ZB InAs, Si-for-In substitution, q = +1 / DFT-HSE06 / distance from Si to As (the 4 nearest As) 2.42 Å / stretching force constant between Si and As (the 4 nearest As) 5.4 eV/Å²